Calculations on H interstitial in amorphous InGaZnO4 (168-atom model no. 1) with DD-PBE0 (remark: a learned potential made the glass; the activation energy is too high, to judge by measurements; the highest saddle's energy is only estimated) yield a long-range diffusion barrier relative to the most stable site, q = +1 of 1.49 eV.